Simulation summary

Calculations on V_O with 2 added H near the m-HfO2(001)/a-SiO2 interface (at a depth of 0.7 Å in monoclinic HfO2 from interface 1) with DFT (r2SCAN) (remark: one site in one model; shallow levels aren't counted; the passivant doesn't stay bonded at the defect; a nearby site is lower; a lower state of another sort isn't counted; its depth differs with its charge) yield a lowest-energy charge state with the Fermi level at the valence-band maximum of monoclinic HfO2 of 4 e and a stable charge with the Fermi level at the CBM of monoclinic HfO2 of 0.00 e.